Calculations on Co2MnAl (210) (Fm-3m) with DFT-r2SCAN yield a surface energy of 2.40 J/m^2. With DFT-r2SCAN, we obtain for HfBi (041) (Cmcm) a surface energy of 0.76 J/m^2. With DFT-r2SCAN, we obtain for Ba2Cd3Bi4 (110) (Cmce) a surface energy of 0.41 J/m^2. Calculations on the (211) surface of Tm2CdGe2 (P4/mbm) with DFT-r2SCAN yield a surface energy of 1.15 J/m^2. Calculations on the (10-10) surface of Nb8Fe (R-3) with r2SCAN+rVV10 yield a surface energy of 2.51 J/m^2. Calculations on EuIrSi3 (112) (I4mm) with DFT-r2SCAN yield a surface energy of 1.37 J/m^2. Calculations on LuTa7O19 (10-12) (P-6c2) with DFT-r2SCAN yield a surface energy of 1.25 J/m^2. With r2SCAN+rVV10, we obtain for the (151) surface of TaNbB (Cmcm) a surface energy of 3.58 J/m^2. With DFT-r2SCAN, we obtain for Na3WN3 (11-1) (Cc) a surface energy of 0.83 J/m^2. With r2SCAN+U, we obtain for the (110) surface of ZnMnSi2O6 (C2/c) a surface energy of 0.90 J/m^2. With DFT-r2SCAN, we obtain for Fe13Rh3 (221) (P4/mmm) a surface energy of 2.61 J/m^2. With DFT-r2SCAN, we obtain for MnFe2Ge3 (110) (Cmmm) a surface energy of 1.41 J/m^2. With DFT-r2SCAN, we obtain for Ag2In2SeS3 (110) (C2) a surface energy of 0.40 J/m^2. With DFT-r2SCAN, we obtain for the (001) surface of Sr2Al6O11 (Pnnm) a surface energy of 1.74 J/m^2. With DFT-r2SCAN, we obtain for the (111) surface of MnPd3Ge2 (Pmc21) a surface energy of 1.23 J/m^2. Calculations on VIrBe4 (100) (F-43m) with DFT-r2SCAN yield a surface energy of 2.85 J/m^2. With DFT-PBEsol, we obtain for the (102) surface of Ga2BiSb (I-42d) a surface energy of 0.48 J/m^2. Calculations on Fe2Ge (10-11) (P-62m) with DFT-r2SCAN yield a surface energy of 1.23 J/m^2. With DFT-r2SCAN, we obtain for the (112) surface of Ti2Pt (I4/mmm) a surface energy of 2.17 J/m^2. Calculations on the (011) surface of Cu2ZnIn2S5 (C2221) with DFT-r2SCAN yield a surface energy of 0.53 J/m^2. With DFT-r2SCAN, we obtain for Tm4NiAl (511) (F-43m) (without spin polarization) a surface energy of 1.34 J/m^2. With r2SCAN+rVV10, we obtain for the (10-1) surface of Fe5B2 (C2/c) a surface energy of 3.06 J/m^2. Calculations on Fe8Ni (310) (I4/mmm) with DFT-r2SCAN yield a surface energy of 2.57 J/m^2. With DFT-r2SCAN, we obtain for In2GeSe (102) (I-42d) a surface energy of 0.53 J/m^2.